Hf₆C₅ (space group C2/m) was studied in SCAN, where its DOS within ~0.4 eV of E_F equals 0.210 states/eV per atom. Within optB86b-vdW, ordered PdTe₀.₅Se₁.₅ (space group Pc) (ε_biax = -4.5% in the (001) plane) is found to have a DOS within ~0.4 eV of E_F of 0.392 states/eV per atom. Within DFT-r2SCAN, Cu₄GeSiO₈ (space group I4̄) is found to have a DOS within ~0.4 eV of E_F of 0.377 states/eV per atom, a spin polarization ratio near the Fermi energy of -89.80 % and a max. atomic spin moment m_s of 0.665 μ_B. Within DFT-r2SCAN, In₆GaSb₇ (space group R3m) (ε_biax = -0.8% in the (0001) plane) (remark: doubtful) is found to have a DOS within ~0.4 eV of E_F of 0.030 states/eV per atom. filled skutterudite LaFe₄P₁₂ was studied in RPBE (remark: doubtful), where its DOS within ~0.4 eV of E_F equals 0.289 states/eV per atom. Mn₃NiN (manganese nickel nitride) (space group P4̄m2) was studied in DFT-PBE, where its DOS within ~0.4 eV of E_F equals 0.821 states/eV per atom and its max. atomic spin moment m_s equals 2.769 μ_B. Ti₇C₃N₄ (space group I4mm) (at p = 1.5 GPa) was studied in LAK, where its DOS within ~0.4 eV of E_F equals 0.316 states/eV per atom. TiPt₇Si₅Ge₃ (space group Pm) was studied in DFT-PBE, where its DOS within ~0.4 eV of E_F equals 0.398 states/eV per atom. Within revPBE+D3(BJ), ordered Si₁.₅Ge₀.₅C (space group Cmc2₁) is found to have a DOS within ~0.4 eV of E_F of 0.175 states/eV per atom. Within DFT-PBE, Mg₁₀ZnPb (space group P6̄2m) is found to have a DOS within ~0.4 eV of E_F of 0.382 states/eV per atom. Within DFT-PBE, HfZr₂TiS₈ (space group Pmm2) (remark: doubtful) is found to have a DOS within ~0.4 eV of E_F of 0.344 states/eV per atom and a spin polarization ratio near the Fermi energy of 25.65 %. HfZr₂N₃ (space group Cmcm) was studied in DFT-PBE (remark: doubtful), where its DOS within ~0.4 eV of E_F equals 0.306 states/eV per atom. Within DFT (LDA), GeBi2Ga2Te7 (space group P-3m1) is found to have a DOS within ~0.4 eV of E_F of 0.326 states/eV per atom. LaCu₄Al₈ (space group I4/mmm) was studied in rSCAN, where its DOS within ~0.4 eV of E_F equals 0.258 states/eV per atom. Within rev-vdW-DF2, VHfTaC3 (space group P-3m1) (-1.6% uniaxial strain along [0001]) is found to have a DOS within ~0.4 eV of E_F of 0.328 states/eV per atom. Within TPSS, Pb3C2Ge (space group Cmc21) (at 4 GPa) is found to have a DOS within ~0.4 eV of E_F of 0.335 states/eV per atom. Mg₅In₂ (space group C2/m) (ε_biax = +2% in the (100) plane) was studied in DFT-PBEsol, where its DOS within ~0.4 eV of E_F equals 0.368 states/eV per atom and its mean in-plane stress (negative in compression) equals 1.325 GPa. Within DFT-PBEsol, HgBa₂Ca₂Mn₃O₈ (space group P4/mmm) is found to have a DOS within ~0.4 eV of E_F of 0.292 states/eV per atom, a spin polarization ratio near the Fermi energy of 28.44 % and a max. atomic spin moment m_s of 3.209 μ_B. Sn2Si4C3Ge3 (space group Cm) (-1.2% biaxial strain in the (010) plane) was studied in DFT-PBEsol, where its DOS within ~0.4 eV of E_F equals 0.132 states/eV per atom, its energy difference ΔE with respect to the unstrained lattice equals 3.588 meV/atom and its mean in-plane stress (negative in compression) equals -2.929 GPa. MnFePtNi (space group Pmm2) (ε_biax = +3% in the (010) plane) was studied in DFT-PBE (remark: doubtful), where its DOS within ~0.4 eV of E_F equals 0.929 states/eV per atom, its max. atomic spin moment m_s equals 3.567 μ_B, its energy difference ΔE with respect to the unstrained lattice equals 9.409 meV/atom and its mean in-plane stress (negative in compression) equals 3.692 GPa. gamma-nickel (without spin polarization) was studied in DFT (LDA) (remark: doubtful), where its DOS within ~0.4 eV of E_F equals 2.055 states/eV per atom. NiO (space group I-4m2) was studied in DFT-PBEsol (remark: not the ground state; doubtful: it relaxed to a cell whose proportions differ from the given one's by over 8%), where its DOS within ~0.4 eV of E_F equals 1.091 states/eV per atom and its max. atomic spin moment m_s equals 0.972 μ_B. As measured, NiO (rock salt, Fm-3m) has an ordered moment of 2 μB (for Ni). Mo₃SnS₈ (space group Imm2) (ε_biax = +2.25% in the (010) plane) was studied in PBE+D3(BJ), where its DOS within ~0.4 eV of E_F equals 0.224 states/eV per atom, its energy difference ΔE with respect to the unstrained lattice equals 12.31 meV/atom and its mean in-plane stress (negative in compression) equals 4.557 GPa. Ge₁₁C (space group P3m1) ((0001) plane strained biaxially by +1.6%, remaining dimensions unchanged) was studied in SCAN, where its DOS within ~0.4 eV of E_F equals 0.081 states/eV per atom.